- RhTe2 (Pa-3): r²SCAN+rVV10 mass per unit volume 8.78 g cm⁻³, E<sub>compound</sub> − E<sub>competing</sub> phases 25 meV/atom, atomisation energy per atom 4.06 eV per atom, N(E<sub>F</sub>) 0.65 per eV per atom; vs expt.: density 8.89 g/cm³ (pyrite, polycrystal, X-ray density from lattice parameter)